Calculated properties

crystal, symmetry, case, method, remark, result
bare NiAl (110) substrate, -, "C atom (bonded to O and 2 C, and to Ni of the surface) of intact adsorbed acetone, 1.08 nm⁻² coverage", r2SCAN on r2SCAN+rVV10 geometries, -, "ground-state QTAIM charge of C 0.26 e; Bader charge on C in the core-hole state, including the charge of the hole -0.58 e; increase in the adsorbate's Bader electron population with the core hole (an overestimate of the charge transfer) 0.77"
clean W(110) surface, -, "reaction HfCp2Cl2 → Hf(C5H5)2Cl* + Cl* (HfCp2Cl2 = dichlorobis(cyclopentadienyl)hafnium) at a full inhibitor layer of bis(dimethylamino)dimethylsilane (bound by SiMe2(NMe2)2 → SiC4H12N* + C2H6N*; 1.3 per nm²), 1.48 nm² surface unit cell", rev-vdW-DF2//r2SCAN+rVV10, "not checked against measurements; its electronic state is in doubt; the inhibitors move aside, over an unknown barrier", TS energy relative to separated reactants 1.09 eV; activation barrier from the adsorbed state 1.42 eV
isolated Nb⁰–Ru⁰ atom pair, -, "lowest-lying state found, measured from the free-atom dissociation limit", scalar-relativistic PBE0, not checked against measurements, interaction energy at a separation of 0.7 Å 876.4 eV; interaction energy at a separation of 0.8 Å 519.0 eV; interaction energy at a separation of 0.9 Å 302.5 eV; interaction energy at a separation of 1 Å 176.8 eV; interaction energy at a separation of 1.1 Å 103.6 eV; interaction energy at a separation of 1.2 Å 59.86 eV
NaAuIn2, Cmcm, "r²SCAN geometry, a < c < b setting", r2SCAN + SOC, -, "(ρ₀λ)_a, constant mean free path 16.2 ×10⁻¹⁶ Ω m²; b-axis ρ₀λ figure of merit in the constant-mean-free-path approximation 29.8 ×10⁻¹⁶ Ω m²; c-axis ρ₀λ figure of merit in the constant-mean-free-path approximation 17.1 ×10⁻¹⁶ Ω m²; constant-mean-free-path ρλ (harmonic mean over the three principal axes) 19.5 ×10⁻¹⁶ Ω m²"